First-principles data

With RPBE-D3//r2SCAN+rVV10, we obtain for HfCp2Cl2 adsorbed on amorphous SiO2 with 4.1 F per nm² (coverage 0.69 per nm², intact) (remark: not checked against measurements; one small patch, and a learned potential made the glass; the surface is metastable, as it has a lower form) a ΔE_ads (negative means binding) of -0.69 eV. With LAK on r2SCAN geometries, we obtain for a Ga atom (bonded to 4 O at 1.81 to 1.91 Å) in amorphous oxide of Ga and Zn in the atomic ratio 1:1 (defect-free, quenched sample 2) (remark: such values missed their lab check; a learned potential made the glass) a ⁷¹Ga C_Q of 16.3 MHz. Calculations on the reaction Si(nBu)(OH)3 → Si(nBu)(OH)2* + OH* (Si(nBu)(OH)3 = butyltrihydroxysilane) on Mo(110) (clean surface) (1.12 nm² cell, gas at 10 Pa) with transition-state theory on optB88-vdW//r2SCAN+rVV10 (remark: r2SCAN+rVV10 missed its lab check on sticking probabilities) yield a log10 of the forward rate constant from the adsorbed state (s⁻¹) at 250 °C of 11.7. With LAK on r2SCAN geometries, we obtain for a Ga atom (with a share of the trapped electrons; neighbours O at 1.87, 1.90 and 1.91 Å; nearest metal In at 2.73 Å; 1.7 Å from the defect) at an O vacancy (charge 0; the missing O was bonded to 2 In, 1 Ga and 1 Zn; nearest metals In at 1.4 Å, Ga at 1.7 Å, Zn at 2.5 Å, In at 2.5 Å and In at 3.7 Å) in amorphous multicomponent oxide with In, Ga and Zn cations in a mole ratio of 3:1:1 (remark: such values missed their lab check; a learned potential made the glass) a ⁷¹Ga C_Q of 12.7 MHz and a η (EFG) of 0.48. Calculations on the electron-induced cleavage of a free Ru(CO)3(NH3) molecule into neutral Ru(CO)2(NH3), the CO⁺ fragment ion and 2 outgoing electrons with PBE0-D3(BJ)//ωB97X-D3(BJ) (remark: not checked against measurements) yield a minimum energy thermochemically required for the reaction at 0 K of 15.80 eV. With hybrid DFT (HSE06), we obtain for MgAuGa (#189) (r2SCAN structure) an areal ballistic conductance for transport normal to the (0001) plane of 0.547 ×10¹⁵ S/m², an areal ballistic conductance for transport normal to the (10-10) plane of 0.481 ×10¹⁵ S/m², an areal ballistic conductance for transport normal to the (11-20) plane of 0.483 ×10¹⁵ S/m² and an areal ballistic conductance for transport normal to the (10-11) plane of 0.572 ×10¹⁵ S/m². Calculations on the aqueous SiF3-SnH3 + HF2⁻ reaction (Si–Sn cleavage, SiGeSn cluster model) (3 further explicit waters, etchant at 1 mol/L, associative path) with LC-ωPBE-D3(BJ)/SMD//B3LYP-D4 (remark: this method missed its lab check; the change with temperature is unreliable; rough, as its top isn't a saddle) yield a common logarithm of the transition-state theory (TST) rate per bond per second in 1 molar etchant at 80 °C of 7.5. Calculations on MoSi2-type Ti2Pd (I4/mmm) (r2SCAN structure) with LAK yield a ρ₀λ product along a (constant mean free path approximation) of 9.89 ×10⁻¹⁶ Ω m², a (ρ₀λ)_c, constant mean free path of 15.0 ×10⁻¹⁶ Ω m² and a constant-mean-free-path ρλ (harmonic mean over the three principal axes) of 11.2 ×10⁻¹⁶ Ω m².